Computed values

When Ge2SnTe4 (space group C2/m) is calculated with LDA, the D(E) averaged from about 0.2 eV below to about 0.2 eV above E_F is 0.374 states/eV per atom.

We ran HSE06 on CaAg₂Ge₂ (space group I4/mmm) and found that its D(E) averaged from about 0.2 eV below to about 0.2 eV above E_F is 0.245 states/eV per atom.

When HfZrCo₂Au₂Zn₂ (space group P4̄m2) is calculated with HISS, the D(E) averaged from about 0.2 eV below to about 0.2 eV above E_F is 0.172 states/eV per atom, the spin polarization ratio near the Fermi energy is 58.75 % and the largest single-site spin moment (m_max) is 1.926 μB.

We ran PBEsol on TiMnCoGa (space group F4̄3m) (-2.4% isotropic strain within the (001) plane) and found that its D(E) averaged from about 0.2 eV below to about 0.2 eV above E_F is 1.041 states/eV per atom, its ⟨v_F⟩ is 1.369 10⁵ m/s, its spin polarization ratio near the Fermi energy is -86.86 %, its largest single-site spin moment (m_max) is 0.890 μB, its MAE per atom (> 0 for easy axis) is -0.011 meV/atom and its K_u is -0.147 MJ/m³.